We ran DFT-r2SCAN on Al12 Mg16 Y1 (I-43m, cubic) and found that its calculated band gap is 0.00 eV.

When Sr2Cu4AuAs3 (P-4m2) is calculated with DFT-r2SCAN, the Cu 3d electron count per atom (filled states) is 9.8, the DOS-weighted average of E − E<sub>F</sub> over occupied Cu 3d states is -3.03 eV, the Au 5d electron count per atom (filled states) is 9.8, the DOS-weighted average of E − E<sub>F</sub> over occupied Au 5d states is -4.91 eV, the As 4s electron count per atom (filled states) is 1.7 and the DOS-weighted average of E − E<sub>F</sub> over occupied As 4s states is -11.32 eV.

We ran r²SCAN + spin-orbit coupling on C<sub>7</sub>H<sub>2</sub>Ag<sub>2</sub>O<sub>6</sub> (C2/c, monoclinic) and found that its spin-splitting energy ΔE (VB) is 0.00 meV, its spin-splitting parameter α of the valence band is 0.00 eV Å, its conduction-electron spin splitting is 0.00 meV and its conduction-band spin-splitting coefficient α is 0.00 eV Å.

When Gd1 P2 Rb3 S8 (P2<sub>1</sub>, monoclinic) is calculated with r²SCAN+rVV10, the calculated band gap is 2.22 eV.

We ran DFT-r2SCAN on B6 Nb1 Zr2 (P6/mmm, hexagonal) and found that its Fermi-level density of states is 0.21 per eV per atom.

We ran r²SCAN + spin-orbit coupling on Hg1 I4 K2 Sn1 (C2/m, monoclinic) and found that its SOC-corrected r2SCAN band gap is 2.10 eV.

When Cr3 Si1 Zr2 (Cmcm, orthorhombic) is calculated with DFT-r2SCAN, the d ln M/d ln V is 1.67 and the modulus of hydrostatic compression is 104 GPa.

When O6 Pu1 Ra2 Zn1 (Fm-3m, cubic) is calculated with r²SCAN shifted to the HSE06 gap, the long-wavelength limit of the optical refractive index n<sub>∞</sub> is 2.17, the electronic dielectric constant is 4.72, the refractive index at a wavelength of 589 nm is 2.25, the optical absorption edge at 1 μm⁻¹ (direct transitions only) is 2.75 eV, the calculated absorption onset energy minus bandgap is 0.07 eV and the optical absorption edge at 10 μm⁻¹ (direct transitions only) is 3.99 eV.

We ran r²SCAN+rVV10 shifted to the HSE06 gap on Cl8 Ga2 Hg1 Sr1 (R-3, rhombohedral) and found that its long-wavelength limit of the optical refractive index n<sub>∞</sub> is 1.78, its electronic dielectric constant is 3.17, its refractive index at a wavelength of 589 nm is 1.82, its long-wavelength birefringence is 0.025, its birefringence at 589 nm is 0.028 and its Abbe's number is 30.

We ran DFT-r2SCAN on Mg1 N1 Sn1 Y2 (P4/mmm, tetragonal) and found that its 450 nm reflectance is 43 %, its 550 nm reflectance is 42 %, its 633 nm reflectance is 37 % and its 650 nm reflectance is 36 %.

When KHC<sub>3</sub>O<sub>2</sub> (P2<sub>1</sub>/c, monoclinic) is calculated with DFT-r2SCAN, the O 2p electron count per atom (filled states) is 4.7 and the band center ε_2p − E<sub>VBM</sub> of occupied O states is -3.38 eV.

We ran DFT-r2SCAN on CsTlGe2F6 (C2/c) and found that its shortest Ge–F bond length is 1.83 Å, its shortest Tl–F bond length is 2.77 Å and its shortest Cs–F bond length is 3.08 Å.

When Au2 In2 Sc3 (Cmmm, orthorhombic) is calculated with DFT-r2SCAN, the DOS(E<sub>F</sub>) (with SOC) is 0.53 per eV per atom.

We ran r²SCAN+rVV10 shifted to the HSE06 gap on Sr6PN2I3 (C2/m) and found that its calculated absorption onset energy minus bandgap is 0.10 eV, its optical absorption edge at 10 μm⁻¹ (direct transitions only) is 3.25 eV, its optical absorption coefficient for vertical transitions at a wavelength of 589 nm is 0.00 per μm and its ideal PCE at 0.5 μm absorber thickness (direct transitions only) is 8.3 %.

When Ge2 Pt4 Sr1 (P4<sub>2</sub>/mnm, tetragonal) is calculated with DFT-r2SCAN, the imaginary part of the interband dielectric function at 0.5 eV is 55, the imaginary part of the interband dielectric function at 0.75 eV is 40, the imaginary part of the interband dielectric function at 1 eV is 32, the imaginary part of the interband dielectric function at 1.25 eV is 21, the imaginary part of the interband dielectric function at 1.5 eV is 24 and the imaginary part of the interband dielectric function at 2 eV is 23.

When Cu1 Mg5 Zn4 (P4/mmm, tetragonal) is calculated with DFT-r2SCAN, the N_3d(E<sub>F</sub>) of Cu in states/(eV·Cu atom) is 0.057 and the N_3d(E<sub>F</sub>) of Zn in states/(eV·Zn atom) is 0.005.

We ran DFT-r2SCAN on Ge1 Pt2 Y1 (Cmcm, orthorhombic) and found that its Fermi-level density of states is 0.32 per eV per atom.

We ran DFT-r2SCAN on Pa2Pu2S7 (Cm) and found that its mean Bader charge on protactinium atoms is 2.25 e, its mean Bader charge on plutonium atoms is 1.78 e and its mean Bader charge on sulfur atoms is -1.15 e.

We ran DFT-HSE06 on Ni1 S2 Ti1 (Pnma, orthorhombic) and found that its calculated E<sub>g</sub>^dir is 0.50 eV, its bandgap calculated with spin–orbit coupling (SOC) is 0.31 eV and its calculated minimum direct band gap with spin-orbit coupling is 0.49 eV.

We ran DFT-r2SCAN on Ca1 Sc2 Se4 Y1 (P2/m, monoclinic) and found that its incompressibility is 77 GPa.

When C<sub>24</sub>H<sub>24</sub>MnN<sub>2</sub>O<sub>8</sub> (P-1, triclinic) is calculated with r²SCAN+rVV10, the electron effective mass m<sub>n</sub>* (density of states) is 6.8 m_e, the effective density of states in the conduction band at 300 K is 4.4e+20 cm^-3, the splitting between the lowest CB and the next like-spin CB is 0.00 eV, the separation between E<sub>c</sub>↑ and E<sub>c</sub>↓ is 0.01 eV, the m<sub>h</sub>* is 27 m_e and the hole DOS effective mass is 8.5 m_e.

We ran r²SCAN+U on Cs3 O9 Pu2 Sr1 (Cm, monoclinic) and found that its energy separation between the spin-up and spin-down valence band maxima is 0.58 eV and its E<sub>CBM</sub>(opposite spin) − E<sub>CBM</sub> is 0.02 eV.

We ran DFT-r2SCAN on the Mössbauer hyperfine parameters of 121Sb in Br1 F3 Fr1 Sb1 (P-1, triclinic) and found that its Sb isomer shift δ (vs. InSb) is -5.54 mm/s, its electric quadrupole interaction parameter eQV_zz for antimony is 13.92 mm/s, its principal EFG component V<sub>zz</sub> at the Sb site is -31.8 ×10²¹ V/m² and its EFG asymmetry parameter η at the Sb site is 0.17.

When Au1 Ba2 Ge3 Mg4 (P-4m2, tetragonal) is calculated with DFT-r2SCAN, the principal EFG component V<sub>zz</sub> at the Ba site is -3.86 ×10²¹ V/m², the EFG asymmetry parameter η at the Ba site is 0.58, the modulus of the barium nuclear quadrupole coupling e²Qq/h is 22.0 MHz and the highest ν<sub>NQR</sub>(Ba) is 11.6 MHz.